Computed values

When an N atom (in C10H29N4Ta; bonded to H, 2 C and Ta; donating an H bond to O; one of 2 alike) of reacted Ta(NtBu)(NMe2)3 (turned into C10H29N4Ta (with H2 from the slab, on O)) on α-cristobalite SiO2 (101) with silanol number αOH = 4.9 nm⁻² (single silanols) (coverage 0.61 per nm²) is calculated with PBEsol ΔSCF on r²SCAN+rVV10 geometries (remark: not checked against measurements; other products may be lower), the core-level N 1s binding-energy shift (relative to N bonded to 2 C and Ta in gaseous Ta(NtBu)(NMe2)3) is 2.19 eV.